Calculated properties

## Hg2ZnO3 (space group Cmc21, orthorhombic)
DFT-r2SCAN results
magnetization M: 0.00 Bohr magnetons per atom